| Formula | Space group | System | Functional | Remark | Result |
|---|---|---|---|---|---|
| Ba2Ir2In | Immm | 193Ir Mössbauer spectroscopy | r2SCAN meta-GGA | - | Ir Mössbauer ΔEQ -2.06 mm/s; Vzz at the Ir nucleus -12.0 ×10²¹ V/m²; ηQ(Ir) 0.87 |
| YSi3N5 | P2_12_12_1 | O dopant on a N site (ON), 4a site at x = 0.18, y = 0.7, z = 0.7, growth conditions giving the lowest defect formation energy | r²SCAN with HSE06 band edges | - | formation energy ΔEf with the Fermi level at the center of the bandgap 0.69 eV |
| perovskite CaTiO3 | Pnma | Nb dopant on a Ti site (NbTi), at the defect's most favorable μ limit | r²SCAN with HSE06 band edges | further charges may be stable; By its imaginary polar vibration the perfect crystal would distort at 0 K, and these numbers are for the undistorted form | formation energy at the VBM for charge state +1 -3.75 eV; formation energy at the VBM for charge state 0 0.17 eV |
| Er(OH)2Cl | P2_1/m | at T = 300 K | r²SCAN+rVV10 | - | lattice thermal conductivity along the c axis within a single 100 nm grain 1.8 W/(m K) |
| Ta2AuC | R-3m | - | r2SCAN meta-GGA | - | magnitude of CQ(Au) 480 MHz; highest zero-field quadrupole resonance frequency of the Au nuclei 240 MHz; Vzz at the C nucleus 0.08 ×10²¹ V/m² |
| WO3 | P-42_1m | Nb dopant on a W site (NbW), at the defect's most favorable μ limit | r²SCAN with HSE06 band edges | The perfect crystal gains by a distortion that a defect or a carrier set off in another calculation, so it is probably unstable at 0 K, and these numbers are for the undistorted form | formation energy at the VBM for charge state -1 2.43 eV |
| SrCoIrAs2 | I-4m2 | - | r2SCAN meta-GGA | - | magnitude of CQ(Co) 7.94 MHz; highest zero-field quadrupole resonance frequency of the Co nuclei 1.70 MHz; Vzz at the Ir nucleus 8.34 ×10²¹ V/m²; ηQ(Ir) 0.05; magnitude of CQ(Ir) 165 MHz; highest zero-field quadrupole resonance frequency of the Ir nuclei 82.3 MHz |
| C15H10ClNO4S | P-1 | - | r²SCAN+rVV10 shifted to the HSE06 gap | - | Abbe number 6.0 |
| monoclinic Bi2Se3O10 (100)/tetragonal Si3Ge (110) [diamond structure (100)] heterojunction | - | - | r²SCAN+rVV10 with HSE06 band edges | this method missed its lab check | CBM of Bi2Se3O10 relative to Si3Ge 2.11 eV |
| CaCo2AsP | I4mm | - | r²SCAN + SOC | - | orbital contribution to the Co magnetic moment with spins oriented along the c axis 0.027 Bohr magnetons; Co orbital moment for magnetization along the a axis 0.019 Bohr magnetons |
| Sc2Co2Al | Cmmm | - | r2SCAN meta-GGA | - | spin-wave stiffness constant D 885 meV Å²; A_exch 7.2 pJ/m |
| Ni3PtAl4 | P4/mmm | - | r2SCAN meta-GGA | - | Vzz at the Pt nucleus 3.82 ×10²¹ V/m²; ηQ(Pt) 0.00 |